Computed values

Formula & Symmetry & System & Theory & Remark & Result \\
\hline
triclinic FrAgSnCl5F & P1, no. 1 & - & DFT (PBEsol) & - & bulk modulus 11 GPa \\
rhombohedral Zr2TiVC4(11-20) surface & R3m, no. 160 & 7.9 Å film & vdW-DF2 & - & E_vac − E_F 4.03 eV \\
Se3S & P1 & - & r2SCAN+D3(BJ) & doubtful & electron effective mass m* 0.61 m0 \\
rhombohedral BaAu2Sn & R-3m, no. 166 & - & PBEsol+D3 & - & N(E) within ~0.2 eV of E_F 0.452 states/eV per atom; mean Fermi speed 6.735 10⁵ m/s \\
Ni5Sn & R32 & neutral Ni vacancy (next to 9 Ni and 3 Sn), 24-atom cell & DFT (PBEsol) & - & N(E) within ~0.4 eV of E_F 1.466 states/eV per atom; spin polarization near E_F -5.99 %; maximum site-projected spin moment 0.102 Bohr magnetons \\
triclinic Pt8PdCu2 & P-1, no. 2 & - & DFT (PBEsol) & - & N(E) within ~0.4 eV of E_F 1.178 states/eV per atom \\
CsAlCl4 & Pnma & Te substituting for Cl (site 1 of 3), 1 in 32 & DFT (LDA) & doubtful: it includes the strain energy of another functional's geometry & substitution energy 3.81 eV \\
rhombohedral InAu2Sb(11-20) surface & R-3m, no. 166 & 10.4 Å film & PET-OMAD-S (machine-learned potential) & doubtful: the cell's symmetry or starting geometry may have kept it from a lower structure & surface energy per unit area 0.57 J m-2 \\